Simulation summary

When VAu3S3Se [R3m] is calculated with r2SCAN+SOC, the hole mass (harmonic mean over directions) is 0.530 m_e.

We ran PET-OMat-S (machine-learned potential) on NbNi2Zn3 [P4/mmm] and found that its formation energy is -0.17 eV per atom.

When Ga2S2Te [Cc] is calculated with DFT-PBEsol, the lowest optical phonon at the zone centre (negative if imaginary) is 50.76 cm⁻¹, the mean electronic relative permittivity is 7.448 and the long-wavelength refractive index (mean over directions) is 2.729.

When SrAsH [P21/m] is calculated with PBEsol+SOC (remark: doubtful: the gap is so narrow that the bands may be inverted), the hole mass (harmonic mean over directions) is 0.220 m_e.

We ran DFT-HSE06 on Ga2Cu2ScY [P-3m1] (at a pressure of 9 GPa) and found that its density of states within about 0.2 eV of the Fermi level is 0.313 states/eV per atom.

When TaPt [Pmma] is calculated with SG4, the volume is 15.9 Å³ per atom.

When SnHfO4 [Cmmm] is calculated with DFT-r2SCAN (remark: without LO-TO splitting), the highest zone-center phonon frequency is 778 cm⁻¹.

We ran SOGGA on Zn4CdSe4Te [R3m] ((11-20) biaxial strain, ε = -1.6%) and found that its computed band gap is 0.00 eV.